Fe4Se3Te (Pmm2), +2% biaxial strain in the (001) plane
functional: GGA-PBEsol
lattice parameter a: 3.876 Å
lattice constant b: 5.006 Å
length of lattice vector c: 6.498 Å
mass density: 7.743 g cm⁻³
average nearest-neighbor distance: 2.464 Å
minimum first-shell distance around Fe: 2.410 Å

monoclinic indium germanate, +3.6% shear strain between [100] and [010]
functional: GGA-PBEsol
m<sub>e</sub>*: 0.23 m_0

Au9In2Sn (P-3m1)
functional: PET-OMat-S (machine-learned potential)
remark: without LO-TO splitting
maximum zone-center phonon frequency (no LO-TO splitting): 119 cm^-1

trigonal MnFeNi (P3m1, trigonal)
functional: SevenNet-0 (machine-learned potential)
bulk modulus B: 292 GPa